We ran MS-B86bl on BGaV2 [R3m, no. 160] and found that its density of states within about 0.4 eV of the Fermi level is 0.476 states/eV per atom. We ran LDA on neutral Sb_i in Cl6InSb [P312, no. 149] (24-atom cell) (remark: doubtful) and found that its net spin moment of the cell is 0.333 μB and its largest spin moment on one atom is 0.121 μB. We ran HSE06 on As_S (site 4 of 4) in Cd4HgS4Se [P1, no. 1] (1 in 12) (remark: doubtful: a missing or small moment may come from starting with too little spin, or none) and found that its theoretical gap between filled and empty levels is 0.000 eV. When N2OZr2(110) surface [C2/m, no. 12] (11.7 Å film) is calculated with HSE06, the theoretical smallest direct gap is 2.791 eV. We ran r2SCAN+SOC on Ta5W [P4/mmm] and found that its density of states within about 0.2 eV of the Fermi level is 1.095 states/eV per atom. We ran r2SCAN on neutral V_As (next to 3 Hf and 3 Sr) in As4Hf3Sr [P63/mmc, no. 194] (48-atom cell) and found that its mean outward shift of the defect site's first shell of neighbours is 0.057 Å and its largest shift of a host atom is 0.124 Å. We ran PBEsol0 on AlIn5Sb6 [P31m, no. 157] and found that its theoretical band gap is 1.5 eV. We ran MVS on As substituting for P in Cu3PS4 [I-42m] (1 in 4) and found that its median energy of the optical transitions is 4.367 eV. When Zn_Co in CoF6Tl [R-3, no. 148] (1 in 4) is calculated with r2SCAN (remark: doubtful: the cells may differ in a second way, such as a distortion that only some of them made, so their differences needn't come from the stated change), the density of states within about 0.4 eV of the Fermi level is 0.150 states/eV per atom and the spin polarisation near the Fermi level is -78.43 %. When Ce substituting for Ti in rock-salt TiC [Fm-3m] (1 in 16) is calculated with WC, the density of states within about 0.4 eV of the Fermi level is 0.206 states/eV per atom. When RuCoAl2 [Pmm2] is calculated with OFR2, the density of states within about 0.4 eV of the Fermi level is 0.600 states/eV per atom. We ran HSE06 on Si_Ga (12-fold site) in Cu4Ga6La [P-6m2, no. 187] (1 in 18) and found that its substitution energy is 0.7 eV.